Simulation summary

## fluorinated monoclinic HfO2(-111), with 18.3 F per nm², after adding 3.1 HF per nm², one impact of a neutral 25 eV Ar atom, 0° incidence, line of flight 1.60 Å from F located 2.5 Å under the top and 0.76 Å from F located 3.6 Å under the top, surface temperature 0 K, depths relative to the host's highest atom, below positive
r²SCAN molecular dynamics results
remark: the total energy wasn't well conserved; one trajectory, not a mean
potential energy change at 36.8 fs: 2.20 eV
potential energy change at 43 fs: 6.17 eV
potential energy change at 48.4 fs: 9.08 eV
potential energy change at 88.4 fs: 11.64 eV
potential energy change at 185.9 fs: 9.39 eV
potential energy change at 286.4 fs: 8.07 eV

## gas-phase proton-transfer reaction W(NH2)Br4 + NH3 → W(NH2)2Br3 + HBr
PBE0-D3(BJ) on a saddle from the learned potential OrbMol-v2 results
remark: not checked against measurements; DFT didn't confirm this saddle; strong spin-orbit coupling is left out
E_elec(TS) − E_elec(separated reactants) on the doublet surface: 19.9 kJ/mol

## amorphous Ga-Zn oxide (Ga:Zn = 1:1), Zn atom (neighbours O at 1.93, 1.93 and 2.06 Å; H at 1.74 Å; nearest metal Zn at 2.76 Å; 1.74 Å from the defect) at interstitial H (charge -1; as H on metal; nearest metals Zn at 1.7 Å, Zn at 1.8 Å, Zn at 2.3 Å, Zn at 2.4 Å and Zn at 2.7 Å)
LAK ΔSCF on r²SCAN geometries results
remark: not checked against measurements; a learned potential made the glass; usually not the lowest form at this charge; includes a lasting rearrangement of the glass; without the cell's charged background, about 0.2 eV higher per unit of positive charge
zinc 2p core-level binding energy minus its mean value in the film without defects: 0.04 eV

## second transition state in the aqueous cleavage of the Ge-Ge bond of GeH(GeH3)2-GeH3 (a cluster model of germanium) by water (helped by H3PO4), 3 further explicit waters, etchant at 1 mol/L, direct path with no adduct; at this point: H transfer
B3LYP-D4/C-PCM results
Ge(central)–Ge(leaving) bond length: 4.233 Å
magnitude of the imaginary frequency ν‡: 804 cm⁻¹

## reaction Ni(Me-amd)2(g) + Al(CH3)3(g) → NiAl(s) + CH3NC(CH3)NCH2(g) + CH3CHNCH3(g) + 3/2 C2H4(g) + HCN(g) + 5/2 H2(g), Me-amd: N,N'-dimethylacetamidinate
ωB97M-V with measured sublimation enthalpies and rev-vdW-DF2's formation energy of the solid results
remark: this method missed its lab check
enthalpy of reaction at 298 K: 1.93 eV

## amorphous In-Ga oxide (In:Ga = 3:1), O atom (bonded to 2 In and 1 Ga; 3.47 Å from the defect) at an O vacancy (charge 0; the missing O was bonded to 3 In; nearest metals In at 1.6 Å, In at 1.8 Å, In at 2.3 Å, Ga at 3.6 Å and In at 3.8 Å)
r2SCAN results
remark: not checked against measurements; a learned potential made the glass; with the core hole its sign may differ
O 1s BE shift (initial state only) vs. mean O BE of the defect-free film: -0.08 eV
ΔE_B(O 1s, initial state) with respect to the same site in the defect-free cell: 0.05 eV

## Pca2_1 ZrO2 (001) slab in vacuum (6 cation layers), polar axis ∥ c, per 1×2 cell (53 Å²): 2 adsorbed OH⁻ (+P face), 2 adsorbed H⁺ (−P face), 1 Ce_Zr (outermost cation layer, +P face)
LDA on r²SCAN+rVV10 geometries results
remark: the same calculation in r2SCAN+rVV10 missed its lab check
E_seg(Ce) vs. slab center, negative means segregation is favored: -0.411 eV per Ce

## a-In2O3, reaction In-O + NH3 → In-NH2 + H-O of one molecule with one In-O bond, for a single typical 2.16 Å bond, target In 6-fold coordinated by O, leaving O 4-fold by In at 100°, 110° and 127° to the bond
transition-state theory on r²SCAN+rVV10 results
remark: not checked against measurements; a learned potential made the glass; other bonds change too; may be several orders of magnitude too high; the search is unsure in glasses with a metal; includes the molecule's move from another atom, where it may react more easily; no tunnelling or back reaction
log10 of the reaction rate constant k in s⁻¹ at 25 °C, starting from the molecular precursor state beside the bond: 6.8

## the gas-phase ion-pair formation e⁻ + HfF(NMe2) → HfF⁻ + NMe2⁺ (rearranged) + e⁻
CCSD(T)//ωB97X-D3(BJ) results
remark: not checked against measurements
minimum energy thermochemically required for the reaction at 0 K: 9.61 eV

## amorphous indium zinc oxide with an atomic In:Zn ratio of 1:2, Zn atom (bonded to 4 O; 2.88 Å from the defect) at an O vacancy holding two H (charge +2; as one H on metal and a hydroxyl; the missing O was bonded to 1 In and 3 Zn; nearest metals Zn at 1.9 Å, Zn at 2.0 Å, In at 2.2 Å, Zn at 2.2 Å and Zn at 2.8 Å)
r2SCAN results
remark: not checked against measurements; a learned potential made the glass; without the cell's charged background, about 0.2 eV higher per unit of positive charge; with the core hole its sign may differ
Zn 1s BE shift (initial state only) vs. mean Zn BE of the defect-free film: 0.21 eV
ΔE_B(Zn 1s, initial state) with respect to the same site in the defect-free cell: -0.07 eV

## gaseous PCl2(NiPr2)⁻, doublet, anion of: dichloro(diisopropylamino)phosphine
ωB97X-D3(BJ) results
net Hirshfeld charge on the P atom: 0.14 e
minimum Hirshfeld atomic charge q(Cl): -0.46 e
max. Hirshfeld charge on one Cl atom: -0.45 e
Hirshfeld charge of the NiPr₂ ligand: -0.24 e
Hirshfeld spin population on the P atom: 0.70
integrated spin density on each Cl atom (Hirshfeld partitioning): 0.09

## gallium nitride, Li–Fe defect pair (Li(Ga)–Fe(Ga)), charge +1, spin 3, about Cs symmetry, nucleus: Ga with 4 N at 1.93 to 1.95 Å, 4.54 Å from the atom with the most spin, mean of 2 alike
r²SCAN on HSE06 geometries results
remark: may be spin-contaminated; the isotropic part lacks core polarization; in a test radical the isotropic part was over 25% off the all-electron value
isotropic hyperfine parameter a(⁶⁹Ga): -17.1 MHz
b(⁶⁹Ga) (axial hf term, A∥ = a + 2b): 0.37 MHz

## free monolayer of h-BN, one impact of a neutral 5 eV O atom, incident along the normal, aimed at a point 0.1 Å from the highest B atom, on a line that passes 0.10 Å from B at the top and 1.38 Å from N at the top, slab at 0 K, at the moment of the greatest force on the projectile
PBEsol on r²SCAN geometries results
remark: not checked against measurements; one trajectory, not a mean
E_pot relative to the resting slab plus the isolated projectile: 2.44 eV

## the reaction MoI4* + Zn* → MoI3* + ZnI* on Mo(110) precovered with 14.3 Zn per nm², 1.12 nm² cell
harmonic transition-state theory on RPBE//rev-vdW-DF2 results
remark: the path's real top is probably higher; only an estimate, as no saddle converged; may be too fast, as any rise to the separated fragments isn't counted
lg(k_f/s⁻¹) at 200 °C, site-normalised, unit coverages: 13.0
lg(k_f/s⁻¹) at 300 °C, site-normalised, unit coverages: 12.9
lg(k_f/s⁻¹) at 400 °C, site-normalised, unit coverages: 12.9

## 4H-silicon carbide (#186), P–Mg defect pair (P(Si)–Mg(Si)), global-minimum configuration found for each charge state
DD-r²SCAN results
remark: not checked against measurements
Ω_rel at q = 0: 4.8 Å^3
slope of the defect formation energy versus biaxial strain in the (001) plane (tensile positive) for charge state 0: -128 meV/%
lowest slope of formation energy vs. tensile strain among defect orientations, uniaxial stress along [100], charge 0: -97 meV/%
strain derivative of the defect formation energy for uniaxial stress along [100] (tensile strain positive), charge state 0, maximum over defect orientations: -22 meV/%

## bare Ir(111), ordered monolayer of the thiol C11H25NS (R-SH → RS* + ½ H2, R = 11-aminoundecyl), 4.49 molecules per nm², 2 per cell
rev-vdW-DF2 results
remark: not checked against measurements
surface work function prior to functionalisation: 5.78 eV

## shorted Hf0.5Zr0.5O2-based FeCAP (Pca21 phase, (111) orientation) with Ir(111) electrodes, 6 cation planes thick, ordered alloy, fcc Ir strained to fit the film, abrupt single-domain model, polarization counted from cubic fluorite, with 1 O removed for each outermost cation at its top interface, polarized toward the top interface, planes counted from the interface that the polarization points away from
r²SCAN+rVV10 results
remark: not checked against measurements
mean net Bader charge on the cations of cation layer 1: 2.60 e
mean net Bader charge on the cations of cation layer 2: 2.67 e
mean net Bader charge on the cations of cation layer 3: 2.67 e
mean net Bader charge on the cations of cation layer 4: 2.67 e
mean net Bader charge on the cations of cation layer 5: 2.67 e
mean net Bader charge on the cations of cation layer 6: 2.14 e

## 5-atom Fe cluster on the β-Si3N4(10-10) surface with NH2 and NH groups at 4.5 and 4.5 per nm², respectively, lowest-energy structure found, unreacted with the surface
r²SCAN+rVV10 results
remark: this method missed its lab check; may include a change of the surface itself; an atom lies within the surface; rests on an intact structure that is metastable against reacting with the surface
E_detach (one atom to an isolated adatom): 2.46 eV

## Al(N(CH3)2)2(CH3O) adsorbed on Al-terminated D023-ZrAl3(110)
detailed balance with unit sticking on rev-vdW-DF2 results
remark: this method missed its lab check on binding energies
base-10 logarithm of the desorption rate constant in s⁻¹ at 200 °C: -14.4
base-10 logarithm of the desorption rate constant in s⁻¹ at 300 °C: -8.2
base-10 logarithm of the desorption rate constant in s⁻¹ at 400 °C: -3.8

## (101) surface of α-cristobalite SiO2 with 4.9 Q³ silanols per nm², reaction O-GaMe2* + Me2NNH2 → O-GaMe(NHNMe2)* + CH4 (co-reactant's ligand exchange; following O-H* + GaMe3 → O-GaMe2* + CH4; the grafted Ga is bonded to one O and one OH of the surface), 1.63 nm² supercell
transition-state theory on HSE06-D3(BJ)//r²SCAN+rVV10 with a ωB97M-V cluster correction results
remark: r2SCAN+rVV10 missed its lab check on barriers
log10 surface reaction rate constant (s⁻¹, from the adsorbed state, 100 °C): -6.2
log10 surface reaction rate constant (s⁻¹, from the adsorbed state, 200 °C): -2.4
log10 surface reaction rate constant (s⁻¹, from the adsorbed state, 300 °C): 0.0
log10 surface reaction rate constant (s⁻¹, from the adsorbed state, 400 °C): 1.7

## tantalum (#136), Cr at a substitutional site, lowest-energy inequivalent site
PBEsol on r²SCAN geometries results
remark: not checked against measurements
heat of solution of Cr from bulk chromium: 0.09 eV

## rutile tin dioxide, C dopant on an O site, net magnetization 1 μB (q = +5), 0 μB (q = +4), metastable geometry for q = +5
HSE06 results
remark: it has rearranged away from the named sites; one charge is never the lowest (negative U); the same atoms are lower as another defect; a lower electronic state was found; an unsure charge correction; such values missed their lab check
PL FWHM (0 K, electron capture, initial charge +5): 0.38 eV

## otherwise clean (110)-oriented GaAs surface, reaction CH3* + H* → CH4(g) (recombinative desorption) at two bonded surface atoms (Al-CH3 and As-H), 1.35 nm² surface cell
transition-state theory on ωB97M-V//r²SCAN+rVV10 results
remark: r2SCAN+rVV10 missed its lab check on barriers; a higher saddle may lie on the way
base-10 logarithm of the barrier-crossing rate constant in s⁻¹ at 400 °C: 0.4
base-10 logarithm of the barrier-crossing rate constant in s⁻¹ at 550 °C: 2.7
base-10 logarithm of the barrier-crossing rate constant in s⁻¹ at 700 °C: 4.3

## F-43m InP host with antimony incorporated at 3.12% of the phosphorus lattice positions (6.1×10²⁰ cm⁻³), periodically arranged neutral impurities, cell dimensions from r2SCAN+rVV10 for the undoped crystal, no spin-orbit interaction
TASK on r²SCAN geometries results
remark: not checked against measurements
computed undoped host band gap: 1.814 eV
computed doped-supercell band gap (filled to empty bands, sampled k-points): 1.762 eV